Calculated properties

We ran the study of adsorption in the RPA (on RPBE's orbitals and r2SCAN's structures) on a (1 0 0)-oriented surface of zircon (ZrSiO4) (sites: 1) and found that its adsorption energy of CO in the RPA is -0.42 eV.
We ran RPA, on RPBE's structures on the (11-20) surface of CuSiPSe in R3m (sites: 1) and found that its adsorption energy of CO in the RPA is -0.35 eV.